Calculated properties

[HSE06] tetragonal TaOF3 (tantalum oxytrifluoride) (P-4): calculated lowest direct bandgap = 6.28 eV
[HSE06] pre-perovskite lead titanate: calculated lowest direct bandgap = 3.51 eV
[HSE06] Y2Ti2O4Se3 (I4/mmm): calculated lowest direct bandgap = 1.55 eV, theoretical density = 5.05 g/cm3, formation energy with respect to competing phases = 66 meV atom⁻¹
[HSE06] Lu2O2Se (P-3m1): calculated lowest direct bandgap = 3.11 eV